{"compound": "TaTiV₂Si₈", "space_group": "C222", "method": "PBE", "formation energy per atom [eV per atom]": -0.46}
{"compound": "Li4AlGa3O8", "space_group": "C2", "method": "LDA", "remark": "doubtful: it includes the strain energy of another functional's geometry", "formation energy per atom [eV per atom]": -2.39}
{"compound": "Ta₂TiGe₂Si₄", "space_group": "C222", "method": "PBE", "formation energy per atom [eV per atom]": -0.43}
{"compound": "TiSn₃S₄TeSe₃", "space_group": "Cm", "method": "PET-OMAD-S (machine-learned potential)", "formation energy per atom [eV per atom]": -0.54}
{"compound": "Ca₂Pb₃Sn₂Sb", "space_group": "P-4m2", "method": "PBE", "formation energy per atom [eV per atom]": -0.36}
{"compound": "Pb₃Si₂C", "space_group": "I-4m2", "method": "r2SCAN+rVV10", "formation energy per atom [eV per atom]": 0.87}
{"compound": "In6Se5S", "space_group": "Cm", "system": "sheet, 1 layer", "method": "PBE+D3", "remark": "doubtful: it includes the strain energy of another functional's geometry", "formation energy per atom [eV per atom]": -0.49}
{"compound": "HfGeZrTiO₈", "space_group": "I-4", "method": "PBEsol", "formation energy per atom [eV per atom]": -3.06}
{"compound": "Li₂CdSiO₄", "space_group": "C222₁", "method": "LDA", "remark": "doubtful: it includes the strain energy of another functional's geometry", "formation energy per atom [eV per atom]": -2.42}
{"compound": "Pt₂NiCuAl₅", "space_group": "P3m1", "method": "MACE-MPA-0 (machine-learned potential)", "formation energy per atom [eV per atom]": -0.51}
{"compound": "SrHfTe₆", "space_group": "Amm2", "system": "sheet, 1-layer slab", "method": "SevenNet-0 (machine-learned potential)", "remark": "doubtful: it includes the strain energy of another functional's geometry", "formation energy per atom [eV per atom]": -0.70}
{"compound": "GaInO3", "space_group": "R32", "method": "LDA", "remark": "doubtful: it includes the strain energy of another functional's geometry", "formation energy per atom [eV per atom]": -2.00}
{"compound": "silver orthoarsenate", "space_group": "P-43n", "observed": "formation enthalpy -634 kJ/mol (cubic, 298 K)", "method": "PBE", "formation energy per atom [eV per atom]": -0.63}
{"compound": "ordered In₀.₅Ga₀.₅Se", "space_group": "P2/m", "method": "SevenNet-l3i5 (machine-learned potential)", "formation energy per atom [eV per atom]": -0.41}
{"compound": "TaVO5", "space_group": "P21/m", "method": "LDA", "remark": "doubtful: it includes the strain energy of another functional's geometry", "formation energy per atom [eV per atom]": -2.88}
{"compound": "yttrium monochloride", "space_group": "R-3m", "system": "sheet, 1-layer slab", "method": "r2SCAN+D3(BJ)", "formation energy per atom [eV per atom]": -1.70}
{"compound": "HfSnO₄", "space_group": "Cmmm", "method": "PBEsol", "formation energy per atom [eV per atom]": -2.62}
{"compound": "Na₂PtH₄", "space_group": "I4/mmm", "method": "LDA", "formation energy per atom [eV per atom]": -0.45}
{"compound": "magnesium metagermanate", "space_group": "Cm", "observed": "MgGeO3 (phase not stated): formation enthalpy -1208.3 kJ/mol (298 K)", "method": "MACE-MPA-0 (machine-learned potential)", "formation energy per atom [eV per atom]": -2.09}
{"compound": "ordered Cd₀.₂₅Hg₀.₃₇₅Zn₀.₃₇₅S", "space_group": "P3m1", "method": "PBE+D4", "remark": "doubtful: it includes the strain energy of another functional's geometry", "formation energy per atom [eV per atom]": -0.59}
{"compound": "MgZn₄CdO₆", "space_group": "Cm", "method": "PBEsol", "formation energy per atom [eV per atom]": -1.61}
{"compound": "molybdenum dibromide dioxide", "space_group": "Cc", "observed": "MoO2Br2 (phase not stated): formation enthalpy -150.4 kcal/mol (298 K)", "method": "rev-vdW-DF2", "formation energy per atom [eV per atom]": -1.53}
{"compound": "Cu3Au-type LiAu₃", "method": "MS2", "remark": "doubtful: it includes the strain energy of another functional's geometry", "formation energy per atom [eV per atom]": -0.34}
{"compound": "ordered In₀.₇₅Ga₀.₂₅Te₀.₃₇₅Se₀.₆₂₅", "space_group": "Pm", "method": "MACE-MPA-0+D3(BJ) (machine-learned potential)", "formation energy per atom [eV per atom]": -0.41}
{"compound": "Ag₂ReTcO₈", "space_group": "I-4", "method": "PBE", "remark": "doubtful", "formation energy per atom [eV per atom]": -1.21}
{"compound": "Hf3S4Se2", "space_group": "C2/m", "method": "rev-vdW-DF2", "remark": "doubtful: it includes the strain energy of another functional's geometry", "formation energy per atom [eV per atom]": -1.68}
{"compound": "ordered Ba₁.₅Ca₁.₅Hg₂", "space_group": "Amm2", "method": "PBEsol", "formation energy per atom [eV per atom]": -0.45}
{"compound": "ZrHf₂SiO₈", "space_group": "Pmmm", "method": "PW91", "formation energy per atom [eV per atom]": -3.19}
{"compound": "Mn₂NiPd₃Ge₃", "space_group": "Amm2", "method": "AM05", "formation energy per atom [eV per atom]": -0.31}
{"compound": "Cd2Zn2Sn3GeO12", "space_group": "R3", "method": "MACE-MPA-0 (machine-learned potential)", "formation energy per atom [eV per atom]": -1.61}
{"compound": "VSnSe4", "space_group": "P2/m", "system": "sheet, 1 layer", "method": "LDA", "remark": "doubtful: it includes the strain energy of another functional's geometry", "formation energy per atom [eV per atom]": -0.37}
{"compound": "HfZrTi2S8", "space_group": "P2/m", "method": "PBE+D3(BJ)", "formation energy per atom [eV per atom]": -1.52}